Calculated properties

When Se2 Te1 (space group P41212, #92) is calculated with LDA, the calculated electronic band gap is 0.17 eV.